Computed values

* Tm(101̄0) (P6₃/mmc)/Nb₅Se₄(110) (I4/m) junction: r2SCAN+rVV10 work of separation (WoS) 2.05 J m⁻², minimum distance across the interface d_min 2.62 angstrom, work function of Tm minus that of Nb₅Se₄ -0.19 eV